First-principles data

DFT-LDA run on MoGeSi (1 0 0) (P4/nmm), 5.1 Å film (remark: doubtful: it includes the strain energy of another functional's geometry) finished: specific surface energy = 2.33 J/m^2